Calculations on CH2F2/(2×2)-O/Ir(111) with a quarter monolayer of fcc-site O (molecular adsorption, coverage 0.98 nm⁻²) with r2SCAN+rVV10 yield a shortest bond from adsorbate F to surface Ir of 2.62 Å, a largest change in carbon-fluorine bond length on adsorption of 0.025 Å and a largest change in carbon-hydrogen bond length on adsorption of -0.002 Å.

With vdW-DF2, we obtain for adsorbed HF on clean IrO2(110) (coverage 0.83 per nm², reacted: split into F (on Ir) and H (on O), 1 F-H bond opened) (remark: the thin slab distorts) a shortest bond from adsorbate F to surface Ir of 1.99 Å.